## Ba2GeTe5 (Cm)
PBEsol results
lattice parameter a: 8.762 angstrom
b: 11.21 angstrom
c-axis lattice parameter: 7.286 angstrom

## cubic MgZrPtAg intermetallic (F-43m, No. 216)
r2SCAN results
lattice parameter a: 6.601 angstrom
mass density: 9.662 g/cm^3
average nearest-neighbor distance: 2.858 angstrom
separation of the closest pair of atoms: 2.858 angstrom

## tetragonal La5Ag2Sn intermetallic (I4/mcm, No. 140)
r2SCAN results
lattice parameter a: 8.564 angstrom
c-axis lattice parameter: 13.67 angstrom

## orthorhombic Sr2Zn4InAl3 intermetallic (C222, No. 21), Ga_Zn defect (site 2 of 3), sublattice concentration 1/12
r2SCAN results
lattice parameter a: 6.180 angstrom
b: 6.187 angstrom
c-axis lattice parameter: 11.20 angstrom
mean dopant-site bond length (CN = 4): 2.625 angstrom
change in cell volume per atom: 0.090 %

## tetragonal lead cadmium zinc selenide (PbCdZn2Se4) (I-4, No. 82)
r2SCAN results
lattice parameter a: 6.180 angstrom
c-axis lattice parameter: 11.63 angstrom

## hexagonal YPd2Al intermetallic (P63/mmc, No. 194), Ni_Al defect, sublattice concentration 1/8
r2SCAN results
lattice parameter a: 4.340 angstrom
c-axis lattice parameter: 9.116 angstrom
mean dopant-site bond length (CN = 6): 2.609 angstrom
change in cell volume per atom: -0.674 %

## orthorhombic platinum boride (Pt3B) (P2221, No. 17), N_B defect, sublattice concentration 1/8
r2SCAN results
lattice parameter a: 3.829 angstrom
b: 7.250 angstrom
c-axis lattice parameter: 3.975 angstrom
mean dopant-site bond length (CN = 6): 2.164 angstrom
change in cell volume per atom: 0.096 %

## orthorhombic manganese zinc tin selenide (MnZnSnSe4) (Imma, No. 74), Cu_Zn defect, sublattice concentration 1/4
r2SCAN results
lattice parameter a: 7.625 angstrom
b: 7.788 angstrom
c-axis lattice parameter: 11.06 angstrom
mean dopant-site bond length (CN = 4): 2.436 angstrom
change in cell volume per atom: -1.243 %

## tetragonal GdAg2 intermetallic (I4/mmm, No. 139)
PBEsol results
lattice parameter a: 3.688 angstrom
c-axis lattice parameter: 9.253 angstrom
lab value: a = 3.728, c = 9.296 Å (MoSi2 type, X-ray diffraction)

## monoclinic Nb2W2S7Te (Cm, No. 8), Bi_Nb defect (6-fold site), sublattice concentration 1/8
r2SCAN+D3(BJ) results
lattice parameter a: 26.01 angstrom
b: 3.269 angstrom
c-axis lattice parameter: 5.807 angstrom
mean dopant-site bond length (CN = 6): 2.701 angstrom
change in cell volume per atom: 2.358 %

## trigonal Cu3In2 intermetallic (P-3m1, No. 164)
r2SCAN results
lattice parameter a: 4.228 angstrom
c-axis lattice parameter: 5.365 angstrom
mass density: 8.404 g/cm^3
average nearest-neighbor distance: 2.562 angstrom
separation of the closest pair of atoms: 2.549 angstrom

## tetragonal lanthanum titanium iridium phosphide (La2TiIr4P3) (P-4m2, No. 115)
r2SCAN results
lattice parameter a: 4.097 angstrom
c-axis lattice parameter: 10.36 angstrom